Within r2SCAN, P_Ga in monoclinic GaAl7N8 [Cm] (alloy with an ordered atomic arrangement) is found to have a Bader charge of the P atom (defect charge -2) of 0.44 e.